## restructured, hydroxylated tetragonal-phase SrTiO3(001) slab, SrO-terminated, with OH bridging pairs of Sr and lattice OH, 6.6 OH per square nanometre swapped for F, 1.21 nm² cell
r2SCAN+rVV10 results
remark: from a provisional projection
mean F-Sr ICOHP (added F bonded to 2 Sr): -1.28 eV
mean F-Sr bond order ICOBI (added F bonded to 2 Sr): 0.15